First-principles data

monoclinic HfO2(001) hydroxylated to 7.6 bridged OH groups/nm², surface O atom (bonded to H and 2 Hf, and to Si of the adsorbate; 0.2 Å above the adsorbate-free surface's top heavy atom) beside the adsorbed product of the step O-H* + Si2Cl6 → O-Si(SiCl3)Cl2* + HCl (SiCl3 = trichlorosilyl), coverage 0.95 per nm² | PBEsol ΔSCF on r2SCAN+rVV10 geometries (remark: its lab check passed, but had no case like this; the product may have lower forms) | O 1s binding energy (referenced to the vacuum level of the adsorbate-free surface, calibrated to one measured line) 537.82 eV | ΔEB(O 1s) relative to the substrate line 2.42 eV